{"compound": "Hf3Te", "space_group": "I-4", "system": "(110) surface", "method": "r2SCAN", "surface energy [J/m2]": 0.78}
{"compound": "monoclinic Ag₂In₂GeSe₆", "space_group": "No. 9", "system": "(110) slab", "method": "r2SCAN+rVV10", "remark": "may be polar", "surface energy [J/m2]": 0.45}
{"compound": "rock-salt PbTe", "space_group": "No. 225", "system": "(210) slab", "method": "r2SCAN", "surface energy [J/m2]": 0.26}
{"compound": "C49 ZrSi₂", "system": "(061) slab", "method": "r2SCAN", "surface energy [J/m2]": 1.51}
{"compound": "triclinic Li₇TaO₆", "space_group": "No. 1", "system": "(010) slab", "method": "r2SCAN", "surface energy [J/m2]": 0.96}
{"compound": "monoclinic Sc₁₆MgCo₂₄Ir₇", "space_group": "No. 12", "system": "(100) slab", "method": "r2SCAN", "surface energy [J/m2]": 2.00}
{"compound": "monoclinic Ca₂Cd₂P₃", "space_group": "No. 12", "system": "(001) slab", "method": "r2SCAN", "surface energy [J/m2]": 0.80}
{"compound": "Sc2Pt3Si2", "space_group": "Pbam", "system": "(111) surface", "method": "r2SCAN", "surface energy [J/m2]": 1.84}
{"compound": "CuC6O4N6H4", "space_group": "P21/c", "system": "(001) surface", "method": "r2SCAN+rVV10", "surface energy [J/m2]": 0.31}
{"compound": "monoclinic ordered BeSnSb₀.₁₂₅As₁.₅P₀.₃₇₅", "space_group": "No. 5", "system": "(100) slab", "method": "r2SCAN", "remark": "may be polar", "surface energy [J/m2]": 0.92}
{"compound": "tetragonal Pd₇InGe₂", "space_group": "No. 139", "system": "(114) slab", "method": "r2SCAN", "surface energy [J/m2]": 1.33}
{"compound": "orthorhombic Sc₂Ni₃P₄", "space_group": "No. 64", "system": "(101) slab, spin-unpolarized", "method": "r2SCAN", "surface energy [J/m2]": 0.84}
{"compound": "cubic Ti", "space_group": "No. 213", "system": "(310) slab", "lab value": "Ti (P63/mmc): mean surface energy 1.7 J/m²", "method": "r2SCAN", "surface energy [J/m2]": 1.91}
{"compound": "orthorhombic La₃InTe₆", "space_group": "No. 58", "system": "(210) slab", "method": "r2SCAN", "remark": "perhaps lowered by a distortion", "surface energy [J/m2]": 0.55}
{"compound": "orthorhombic KNaSe", "space_group": "No. 62", "system": "(001) slab", "method": "r2SCAN+rVV10", "surface energy [J/m2]": 0.45}
{"compound": "BaGa2O4", "space_group": "Pmmn", "system": "(010) surface", "method": "r2SCAN", "remark": "may be polar", "surface energy [J/m2]": 2.72}